First-principles data

We ran r²SCAN on the 4H polytype of SiC (P6₃mc) in which vanadium occupies 1.56% of the silicon sites (7.6×10²⁰ dopants per cm³) (ordered neutral k-site dopants, 4 C neighbors, undoped-host lattice (r2SCAN), site sym. m, w/o SOC) (remark: not checked against measurements) and found that its theoretical band gap of the undoped host is 2.605 eV.